First-principles data

Crystal	System	Functional	Remark	Initial-state Zn 1s binding-energy shift (relative to its element's mean in the defect-free film) [eV]
amorphous InGaZnO4 quenched at 270 K/ps	Zn atom (neighbours O at 1.91, 1.96, 1.99 and 2.03 Å; nearest metal Zn at 3.05 Å), defect-free, melt-quenched sample 6	r2SCAN meta-GGA	not checked against measurements; a learned potential made the glass	-0.58